First-principles data

In2Ni2BiSb (space group P-4m2) was studied in RPA@r2SCAN, where its InNiSb–InNiBi mixing energy (F-43m endmembers as reference) equals -3.779 meV atom⁻¹.